crystal, case, functional, remark, result
amorphous oxide with a metal composition of In:Ga:Zn = 5:1:6, "Zn atom (bonded to 3 O; to 4 O without the defect; 1.83 Å from the defect) at an O vacancy (charge 0; the missing O was bonded to 2 In and 2 Zn; nearest metals In at 1.6 Å, Zn at 1.8 Å, Zn at 2.1 Å, In at 2.3 Å and Ga at 3.7 Å)", DFT (r2SCAN), not checked against measurements; a learned potential made the glass; with the core hole its sign may differ, initial-state Zn 1s binding-energy shift (relative to its element's mean in the defect-free film) 1.00 eV; initial-state Zn 1s binding-energy shift (relative to the same atom without the defect) 1.13 eV
amorphous In-Ga-Zn oxide (In:Ga:Zn = 2:1:2), "Zn atom (bonded to 4 O; 3.35 Å from the defect) at an O vacancy (charge 0; the missing O was bonded to 1 In, 1 Ga and 1 Zn; nearest metals Ga at 1.5 Å, Zn at 1.6 Å, In at 2.2 Å, Zn at 3.3 Å and Zn at 3.4 Å)", DFT (r2SCAN), not checked against measurements; a learned potential made the glass; with the core hole its sign may differ, initial-state Zn 1s binding-energy shift (relative to its element's mean in the defect-free film) 0.85 eV; initial-state Zn 1s binding-energy shift (relative to the same atom without the defect) 0.12 eV
amorphous Ga-Zn oxide (Ga:Zn = 1:5), "Zn atom (bonded to 3 O; 2.96 Å from the defect) at interstitial H (charge -1; as a hydroxyl; nearest metals Ga at 2.4 Å, Zn at 2.5 Å, Zn at 2.5 Å, Zn at 2.6 Å and Zn at 3.0 Å)", DFT (r2SCAN), "not checked against measurements; a learned potential made the glass; it may ionize in a larger cell; metals trap two of the electrons, and in HSE06 such forms are almost never as stable as charge +1; includes a lasting rearrangement of the glass; without the cell's charged background, about 0.2 eV higher per unit of positive charge; with the core hole its sign may differ", initial-state Zn 1s binding-energy shift (relative to its element's mean in the defect-free film) 0.78 eV; initial-state Zn 1s binding-energy shift (relative to the same atom without the defect) 0.23 eV
In-Zn-O in the amorphous phase (In:Zn at. ratio 1:2), "Zn atom (bonded to 4 O; to 3 O without the defect; 2.39 Å from the defect) at interstitial H (charge -1; as a hydroxyl; nearest metals Zn at 2.3 Å, Zn at 2.4 Å, Zn at 2.5 Å, In at 2.8 Å and Zn at 3.0 Å)", DFT (r2SCAN), "not checked against measurements; a learned potential made the glass; metals trap two of the electrons, and in HSE06 such forms are almost never as stable as charge +1; without the cell's charged background, about 0.2 eV higher per unit of positive charge; with the core hole its sign may differ", initial-state Zn 1s binding-energy shift (relative to its element's mean in the defect-free film) -0.12 eV; initial-state Zn 1s binding-energy shift (relative to the same atom without the defect) -0.87 eV
"InGaZnO4 (amorphous, quench rate = 270 K/ps)", "Zn atom (neighbours O at 1.94, 2.02, 2.05, 2.15 and 2.19 Å; nearest metal Ga at 2.75 Å), pristine, quenched model 8", DFT (r2SCAN), not checked against measurements; a learned potential made the glass, initial-state Zn 1s binding-energy shift (relative to its element's mean in the defect-free film) -0.31 eV
amorphous In-Zn oxide (In:Zn = 1:1), "Zn atom (bonded to 5 O; 2.74 Å from the defect) at interstitial H (charge -1; as H on metal; nearest metals In at 1.8 Å, Zn at 2.3 Å, Zn at 2.6 Å, Zn at 2.7 Å and In at 3.2 Å)", DFT (r2SCAN), "not checked against measurements; a learned potential made the glass; usually not the lowest form at this charge; without the cell's charged background, about 0.2 eV higher per unit of positive charge; with the core hole its sign may differ", initial-state Zn 1s binding-energy shift (relative to its element's mean in the defect-free film) 0.07 eV; initial-state Zn 1s binding-energy shift (relative to the same atom without the defect) -0.01 eV
amorphous oxide with a metal composition of In:Ga:Zn = 3:1:2, "Zn atom (bonded to 3 O; to 4 O without the defect; 1.70 Å from the defect) at an O vacancy (charge 0; the missing O was bonded to 2 In and 2 Zn; nearest metals Zn at 1.7 Å, In at 2.0 Å, Zn at 2.3 Å, In at 2.5 Å and In at 3.2 Å)", DFT (r2SCAN), not checked against measurements; a learned potential made the glass; it may ionize in a larger cell; with the core hole its sign may differ, initial-state Zn 1s binding-energy shift (relative to its element's mean in the defect-free film) 1.01 eV; initial-state Zn 1s binding-energy shift (relative to the same atom without the defect) 0.78 eV
In-Zn-O in the amorphous phase (In:Zn at. ratio 2:1), "Zn atom (bonded to 4 O; 3.75 Å from the defect) at an O vacancy holding one H (charge -1; as H on metal; the missing O was bonded to 3 In; nearest metals In at 2.0 Å, In at 2.0 Å, In at 2.2 Å, In at 3.3 Å and In at 3.8 Å)", DFT (r2SCAN), "not checked against measurements; a learned potential made the glass; the structure isn't a minimum in HSE06; it may ionize in a larger cell; metals trap two of the electrons, and in HSE06 such forms are almost never as stable as charge +1; includes a lasting rearrangement of the glass; without the cell's charged background, about 0.2 eV higher per unit of positive charge; with the core hole its sign may differ", initial-state Zn 1s binding-energy shift (relative to its element's mean in the defect-free film) -0.41 eV; initial-state Zn 1s binding-energy shift (relative to the same atom without the defect) -0.51 eV
amorphous oxide with a metal composition of In:Ga:Zn = 1:3:2, "Zn atom (bonded to 5 O; 3.26 Å from the defect) at an O vacancy holding one H (charge -1; as H on metal; the missing O was bonded to 1 In, 1 Ga and 1 Zn; nearest metals Zn at 1.5 Å, Ga at 1.6 Å, In at 2.4 Å, Ga at 3.1 Å and Zn at 3.3 Å)", DFT (r2SCAN), "not checked against measurements; a learned potential made the glass; the structure isn't a minimum in HSE06; metals trap two of the electrons, and in HSE06 such forms are almost never as stable as charge +1; without the cell's charged background, about 0.2 eV higher per unit of positive charge; with the core hole its sign may differ", initial-state Zn 1s binding-energy shift (relative to its element's mean in the defect-free film) -0.13 eV; initial-state Zn 1s binding-energy shift (relative to the same atom without the defect) -0.07 eV
amorphous oxide with a metal composition of In:Ga:Zn = 3:2:1, "Zn atom (bonded to 5 O; 3.82 Å from the defect) at an O vacancy (charge +2; the missing O was bonded to 3 In and 1 Ga; nearest metals In at 2.1 Å, In at 2.5 Å, In at 2.5 Å, Ga at 2.8 Å and Ga at 3.7 Å)", DFT (r2SCAN), "not checked against measurements; a learned potential made the glass; without the cell's charged background, about 0.2 eV higher per unit of positive charge; with the core hole its sign may differ", initial-state Zn 1s binding-energy shift (relative to its element's mean in the defect-free film) -0.05 eV; initial-state Zn 1s binding-energy shift (relative to the same atom without the defect) 0.03 eV
amorphous In-Ga-Zn oxide (In:Ga:Zn = 1:1:4), "Zn atom (bonded to 4 O; 3.37 Å from the defect) at interstitial H (charge -1; as H on metal; nearest metals Zn at 1.7 Å, Zn at 1.7 Å, In at 2.8 Å, Ga at 3.0 Å and Zn at 3.4 Å)", DFT (r2SCAN), "not checked against measurements; a learned potential made the glass; usually not the lowest form at this charge; without the cell's charged background, about 0.2 eV higher per unit of positive charge; with the core hole its sign may differ", initial-state Zn 1s binding-energy shift (relative to its element's mean in the defect-free film) -0.19 eV; initial-state Zn 1s binding-energy shift (relative to the same atom without the defect) 0.00 eV
amorphous oxide with a metal composition of In:Ga:Zn = 2:1:3, "Zn atom (with a share of the trapped electrons; neighbours O at 1.93, 2.03 and 2.17 Å; nearest metal Zn at 2.41 Å; 2.7 Å from the defect) at interstitial H (charge -1; as a hydroxyl; nearest metals Zn at 2.3 Å, Zn at 2.4 Å, Zn at 2.5 Å, In at 2.5 Å and Zn at 2.7 Å)", DFT (r2SCAN), "not checked against measurements; a learned potential made the glass; it may ionize in a larger cell; metals trap two of the electrons, and in HSE06 such forms are almost never as stable as charge +1; includes a lasting rearrangement of the glass; without the cell's charged background, about 0.2 eV higher per unit of positive charge; with the core hole its sign may differ", initial-state Zn 1s binding-energy shift (relative to its element's mean in the defect-free film) 0.74 eV; initial-state Zn 1s binding-energy shift (relative to the same atom without the defect) 0.45 eV